Calculated properties

Crystal; Symmetry; Case; Theory; Remark; Initial-state Zr 3d core-level binding energy shift relative to the pristine crystal for an atom 2.7 Å from the defect center [eV]; Initial-state Zr 3d core-level binding energy shift relative to the pristine crystal for an atom 2.9 Å from the defect center [eV]; Initial-state Zr 3d core-level binding energy shift relative to the pristine crystal for an atom 3.8 Å from the defect center [eV]; Initial-state Zr 3d core-level binding energy shift relative to the pristine crystal for an atom 4.7 Å from the defect center [eV]
ordered Hf0.5Zr0.5O2; Pc; nearest-neighbor Ta(Hf)–H(i) pair, polar orthorhombic phase, Hf and Zr in alternate (001) planes, charge -2; r2SCAN; such values missed their lab check, which had only other elements; -0.12; -1.04; -0.43; -0.41